DFT results

Q: What does detailed balance with unit sticking on RPBE//rev-vdW-DF2 give for adsorbed Al(N(CH₃)₂)Cl₂ on the Al-terminated (100) facet of NiAl (remark: the same calculation in rev-vdW-DF2 missed its lab check on binding energies)?
A: The log10 of the desorption rate constant in s⁻¹ (200 °C) is -0.8, the log10 of the desorption rate constant in s⁻¹ (300 °C) is 2.5 and the log10 of the desorption rate constant in s⁻¹ (400 °C) is 4.8.

Q: What does detailed balance with unit sticking on rev-vdW-DF2 give for Al(iPr-amd)Cl₂ adsorbed on Al-terminated Ni₂Al₃(101̄1) (iPr-amd: N,N'-diisopropylacetamidinate) (remark: this method missed its lab check on binding energies; some starts fell apart, so it may be short-lived)?
A: The log10 of the desorption rate constant in s⁻¹ (200 °C) is 2.9, the log10 of the desorption rate constant in s⁻¹ (300 °C) is 6.0 and the log10 of the desorption rate constant in s⁻¹ (400 °C) is 8.2.

Task: estimate the detailed balance with unit sticking on optB88-vdW//rev-vdW-DF2 result for adsorbed C₂H₄ on Al/Ru-terminated RuAl(110) (remark: the same calculation in rev-vdW-DF2 missed its lab check on binding energies).
Answer: log10 of the desorption rate constant in s⁻¹ (200 °C) 3.5, log10 of the desorption rate constant in s⁻¹ (300 °C) 5.8 and log10 of the desorption rate constant in s⁻¹ (400 °C) 7.3

Q: What does detailed balance with unit sticking on RPBE//rev-vdW-DF2 give for Al(C₂H₅)Cl₂ on the (101) face of Al/Cu-terminated θ-CuAl₂ (remark: the same calculation in rev-vdW-DF2 missed its lab check on binding energies)?
A: The log10 of the desorption rate constant in s⁻¹ (200 °C) is 12.2, the log10 of the desorption rate constant in s⁻¹ (300 °C) is 13.1 and the log10 of the desorption rate constant in s⁻¹ (400 °C) is 13.6.